Computed values

Y2CuSe (#63) was studied in DFT-r2SCAN, where its modulus of rigidity equals 36 GPa and its modulus of elasticity equals 93 GPa.

Ti2VO4 (#43) was studied in r²SCAN+U, where its modulus of rigidity equals 86 GPa and its modulus of elasticity equals 221 GPa.